Calculated properties

Crystal & Theory & Remark & Binding energy of the free neutral atom to the sheet (positive if bound) [eV] \\
\hline
an adatom of Cl on the Se face on free-standing monolayer WSSe (Janus 2H) & rev-vdW-DF2 & its spin or shape changed in this method; not checked against measurements & 1.16 \\